Computed values

Within SevenNet-0 (machine-learned potential), trigonal NiZn3Mg4O8 in P3m1 is found to have an arithmetic mean of the Voigt and Reuss shear moduli of 38.41 GPa, a Young's modulus (Voigt–Reuss–Hill average) of 103.8 GPa, a stiffness matrix element C11 of 174.5 GPa, a stiffness matrix element C12 of 100.3 GPa, a stiffness matrix element C13 of 86.38 GPa and a stiffness matrix element C33 of 155.4 GPa.
Ga(Si) in ThSi2-type YSi2 in I41/amd (site fraction 1/36) was studied in PBEsol, where its substitutional energy equals -0.2 eV.
Within r2SCAN+rVV10, Zn(Ag) (next to 12 Ag) in tetragonal Cu2Ag3 in P4/mmm (site fraction 1/24) is found to have a density of states within about 0.4 eV of the Fermi energy of 0.267 states/eV per atom.
Within PBEsol, the (100) surface of PtSbAs in P21/c (12.5 Å film) is found to have a calculated energy band gap of 0.0 eV.
V8Au2AlSiB4 in Imm2 was studied in r2SCAN+D3(BJ), where its V/N equals 12 A^3/atom.
Within PBEsol, a neutral Zn vacancy in Y2ZnMnO6 in C2/m (40-atom cell, from the pure elements) is found to have an E_f of 4.2 eV.
Within HSE06, the monoclinic WTa6C7 (100) surface in C2/m (film thickness 9.8 Å) is found to have a density of states within about 0.2 eV of the Fermi energy of 0.296 states/eV per atom.
A two-dimensional structure of monoclinic SnIrSe4 in C2/m (4-layer) was studied in HSE06+D3(BJ), where its work function φ equals 6.1 eV.
Within HSE06, Cu5Si in Cm is found to have a density of states within about 0.4 eV of the Fermi energy of 0.226 states/eV per atom.
In(Zr) in monoclinic ZrS3 in P21/m (site fraction 1/8) was studied in r2SCAN+D3(BJ), where its net spin magnetisation per cell equals 0.999 Bohr magnetons and its maximum spin magnetic moment on a single atom equals 0.159 Bohr magnetons.
As measured, undoped SiSe2 (phase not stated) has a band gap of 2.4 eV. Mg(Si) in orthorhombic SiSe2 (site fraction 1/12) was studied in rVV10, where its calculated widest gap in the density of states around EF equals 1.235 eV and its calculated highest occupied to lowest unoccupied eigenvalue gap equals 0.000 eV.
Cr(Hf) in tetragonal Hf2Ge in I4/mcm (site fraction 1/16) was studied in PBEsol, where its density of states within about 0.4 eV of the Fermi energy equals 0.483 states/eV per atom, its spin polarization P close to the Fermi level equals 5.12 %, its net spin magnetisation per cell equals 0.373 Bohr magnetons and its maximum spin magnetic moment on a single atom equals 0.960 Bohr magnetons.